| compound | symmetry | system | method | computed energy gap [eV] |
|---|---|---|---|---|
| tetragonal Cs₂Ag₂TiSe₄ | P4₂/mcm, tetragonal | using the Cs₂Ag₂TiS₄ cell parameters | HSE06 | 1.86 |